Computed values

Within r2SCAN+rVV10 on rescaled r2SCAN geometries, N trapped at a vacancy of Si in hexagonal TaSi2 (space group P6_222) (N adjacent to 1 Si and 2 Ta) (remark: not checked against measurements) is found to have an interstitial N–vacancy binding energy without zero-point correction (positive = attractive) of 1.23 eV and an Eb(N–vacancy) for interstitial N (positive = bound, incl. r²SCAN ZPE) of 1.25 eV. N trapped at a vacancy of Ti in hexagonal Ti2AlC (space group P6_3/mmc) (N coordinated by 2 Al and 2 Ti, one Al atom displaced from its own site onto the Ti sublattice) was studied in PBEsol on rescaled r2SCAN geometries (remark: not checked against measurements; the lone vacancy reconstructs, with one Al atom moved from its own site to a site of Ti), where its interstitial N–vacancy binding energy without zero-point correction (positive = attractive) equals 0.14 eV and its Eb(N–vacancy) for interstitial N (positive = bound, incl. r²SCAN ZPE) equals 0.16 eV. Within PBEsol on rescaled r2SCAN geometries, N trapped at a vacancy of Ni in cubic Ni3Al (space group Pm-3m) (N coordinated by 5 Ni) (remark: not checked against measurements; run without spin, though r2SCAN would give the crystal moments) is found to have an interstitial N–vacancy binding energy without zero-point correction (positive = attractive) of 0.39 eV and an Eb(N–vacancy) for interstitial N (positive = bound, incl. r²SCAN ZPE) of 0.40 eV. Within r2SCAN+rVV10 on rescaled r2SCAN geometries, N trapped at a vacancy of C in hexagonal WC (space group P-6m2) (N adjacent to 6 W and 2 C) (remark: not checked against measurements) is found to have an interstitial N–vacancy binding energy without zero-point correction (positive = attractive) of 7.74 eV and an Eb(N–vacancy) for interstitial N (positive = bound, incl. r²SCAN ZPE) of 7.80 eV.